[vdW-DF2] I2 adsorbed on the clean Cu(111) surface, coverage 1.14 per nm², reacted: split into 2 × I (on Cu), 1 I-I bond opened: minimum I-Cu distance between adsorbate I and surface Cu = 2.82 Å